Simulation summary

Crystal, Space group, Functional, Remark, Formation energy [eV/atom], measured
LiVNBr, P-6m2, DFT (LDA), doubtful: it includes the strain energy of another functional's geometry, -1.07, -
La3ScO6, R3, DFT-r2SCAN, doubtful: it includes the strain energy of another functional's geometry, -3.72, -
fluorite-type PtSn2, -, DFT-PBE, -, -0.44, -
BaFe2SnO6, "R32, no. 155", DFT-PBEsol, -, -1.62, -
Ca2Mn2CuO5, "Cmmm, no. 65", PBE+U, -, -2.19, -
Ba4MgZr5O15, "Cmmm, no. 65", DFT-PBEsol, doubtful: it includes the strain energy of another functional's geometry, -3.36, -
AlB3N3P, "P3m1, no. 156", PBE+D3(BJ), -, -0.18, -
V2SeTe3, "P3m1, no. 156", DFT (LDA), doubtful: it includes the strain energy of another functional's geometry, -0.37, -
Sc5GaN6, "P2/m, no. 10", optB88-vdW, doubtful: it includes the strain energy of another functional's geometry, -1.89, -
Cs2SnSiO4, P-3m1, DFT-PBEsol, -, -1.19, -
Cd4Mn2Se3Te3, Pm, PET-OMat-S+D3(BJ) (machine-learned potential), -, -0.36, -
Hf5Nb3, "Pm, no. 6", DFT-r2SCAN, doubtful: it includes the strain energy of another functional's geometry, 0.19, -
Ba2SnPbO6, "P4/mmm, no. 123", DFT-PBEsol, -, -2.06, -
AlN (aluminium nitride), -, AM05, -, -1.49, formation enthalpy = -76.5 kcal/mol (298 K)
Na3In2Cl5, "C2/m, no. 12", AM05, -, -1.46, -
CoAgGa2, "Amm2, no. 38", DFT-PBE, -, 0.03, -